Calculated properties

- monoclinic As₄Ga₃In₂P [Cm], point defect Al_In (next to 3 As and 1 P), 1 out of 6: r2SCAN a-axis lattice constant 13.54 angstrom, b 4.069 angstrom, c-axis length 9.993 angstrom, average distance from the dopant site to its 4 nearest neighbors 2.445 angstrom, relative variation of the volume per atom -1.469 %
- orthorhombic Ag₃PSe₄ [Pmn2₁], point defect Cu_P, 1 out of 4: r2SCAN a-axis lattice constant 7.994 angstrom, b 7.151 angstrom, c-axis length 6.724 angstrom, average distance from the dopant site to its 4 nearest neighbors 2.346 angstrom, relative variation of the volume per atom -1.457 %
- orthorhombic Cu₂S₂SiTe₂Zn [Fmm2], point defect Cl_S, 1 out of 8: r2SCAN a-axis lattice constant 8.186 angstrom, b 8.052 angstrom, c-axis length 10.99 angstrom, average distance from the dopant site to its 4 nearest neighbors 2.604 angstrom, relative variation of the volume per atom 2.731 %
- trigonal C₂Nb₃P₂Ti [P3m1], point defect S_P (next to 3 Nb and 3 Ti), 1 out of 8: r2SCAN a-axis lattice constant 3.279 angstrom, c-axis length 11.48 angstrom, average distance from the dopant site to its 6 nearest neighbors 2.563 angstrom, relative variation of the volume per atom -0.015 %